{"compound": "Mg24Ni7O32Zn", "space_group": "Pm-3m, no. 221", "method": "r²SCAN+U", "magnetic moment [μ_B/atom]": 0.03}
{"compound": "Ba2GePd2", "space_group": "Fdd2, no. 43", "method": "r2SCAN", "magnetic moment [μ_B/atom]": 0.00}